Calculated properties

Crystal; Space group; Functional; Near-Fermi-level density of states (DOS, window half-width ≈ 0.2 eV) [states/eV per atom]
TiTaSi₄ (titanium tantalum silicide); Amm2; DFT-r2SCAN; 0.404